Simulation summary

Compound, Space group, Case, Method, Remark, Phonon frequency (below which 50% of the heat is carried) [THz], Phonon mean free path (below which 50% of the heat is carried) [nm]
4H-SiC, "P63mc, No. 186", "Sn substituting for Si, 4H structure, h site of the Si sublattice, 1e20 uncharged defects per cm³, single-mode RTA at 300 K", r2SCAN + T-matrix and Boltzmann transport, this method missed its lab check, 2.6, 950
C, Fd-3m, "interstitial F, neutral, 1 unpaired electron, 1e20 defects/cm³, 300 K, relaxation-time approximation", PBEsol (partly with r2SCAN force constants) + T-matrix and Boltzmann transport, "the same calculation in r2SCAN missed its lab check; leaves out scattering by the defect's spin or reorientation; from a small supercell, whose images affect the defect strongly; rough, as an atom is too loosely held to be harmonic", 11, 340